Computed values

Calculations on an O atom (bonded to 3 In and 1 Zn at 1.88 to 2.19 Å) in amorphous In-Ga-Zn oxide (In:Ga:Zn = 3:1:1) (defect-free, quenched sample 8) with LAK on r2SCAN geometries (remark: such values missed their lab check; a learned potential made the glass; the sign means little, as η is near 1) yield a ¹⁷O NMR quadrupolar coupling parameter C_Q of -1.37 MHz. Calculations on the gas-phase dissociation TiCl3(Me-amd)⁺ → TiCl3⁺ + Me-amd (Me-amd: N,N'-dimethylacetamidinato) with ωB97M-V//ωB97X-D3(BJ) (remark: not checked against measurements) yield a reaction energy for dissociation at 0 K of 4.34 eV. With HSE06, we obtain for a La vacancy defect next to Zr substituting for La (Vac<sub>La</sub>–Zr<sub>La</sub>) in hexagonal lanthanum sesquioxide (P-3m1) (ground-state configuration in each charge state) (remark: not checked against measurements) a minimum principal component of the elastic dipole tensor, charge state -2, Fermi level at the valence band maximum (positive for expansion) of 0.0 eV, a middle eigenvalue of the elastic dipole tensor, charge state -2, E<sub>F</sub> at the valence band maximum (positive for lattice expansion) of 4.0 eV and a P<sub>1</sub> in the -2 charge state for E<sub>F</sub> = E<sub>v</sub> (elastic dipole principal values ordered P<sub>1</sub> ≥ P<sub>2</sub> ≥ P<sub>3</sub>, positive for dilatation of the crystal) of 6.1 eV. Calculations on the ligand transfer O* + Hhfac → O-H* + hfac*, which hands hfac to a top Ca atom (originally bonded to 5 O) on clean CaO(100) slab (1.37 nm² surface cell) with ωB97M-V//r2SCAN+rVV10 (remark: not checked against measurements) yield an energy of the product relative to the separated reactants of -3.14 eV. With PBEsol on HSE06 geometries, we obtain for Y substituting for Al next to Ga substituting for Al (Y<sub>Al</sub>–Ga<sub>Al</sub>) in α-aluminum(III) oxide (R-3c) (-1 charge state, S = 1/2, symmetry close to C1) (remark: this charge is never the stable one) a total net spin on aluminum atoms of 0.05 electrons, a total net spin on gallium atoms of 0.37 electrons, a total net spin on oxygen atoms of 0.52 electrons and a total net spin on yttrium atoms of 0.06 electrons. With DD-PBE0 on HSE06 geometries, we obtain for Ta substituting for Zr next to La substituting for Zr (Ta<sub>Zr</sub>–La<sub>Zr</sub>) in monoclinic zirconium(IV) oxide (charge +1, spin 1/2, about C1 symmetry, nucleus: La with 7 O at 2.24 to 2.46 Å, part of the defect, 4.42 Å from the atom with the most spin) (remark: a lower, rearranged state exists) a ∫(ρ↑ − ρ↓) dV over the atom's Voronoi cell of 0.018 electrons. With optB88-vdW//rev-vdW-DF2, we obtain for CH adsorbed on Ir(111) precovered with 9.7 O per nm² (1.03 nm² cell) (remark: the same calculation in rev-vdW-DF2 missed its lab check on clean surfaces; the layer rearranges into a higher form than its reference, and a lower one may exist; the search may have missed a lower arrangement of the layer) a formation energy (reference species: CH<sub>4</sub>(g), H<sub>2</sub>(g)) of 1.61 eV and an adsorption energy difference from the bare surface (positive if weaker) of 1.12 eV. Calculations on a surface Ru atom (bonded to 9 Ru, and to Si of the adsorbate; 1.2 Å below the adsorbate-free surface's top heavy atom) beside intact adsorbed SiH2 on (2×2)-O/Ru(0001) (0.25 ML, hcp hollow) (θ = 0.99 nm⁻²) with r2SCAN+rVV10 (remark: a bond of the surface opens) yield a shortest Ru-Ru bond distance of 2.55 Å, a longest Ru-Ru bond distance of 2.80 Å and a Ru–Si bond length to the adsorbate of 2.40 Å.